Computed values

Q: What does r²SCAN give for B interstitial migration in Zr [P6_3/mmc] ((001) in-plane diffusion, highest-lying saddle configuration, boron neighboured by 6 Zr)?
A: The Bader charge on B is -2.06 e and the QTAIM atomic basin volume of B is 16.8 Å3.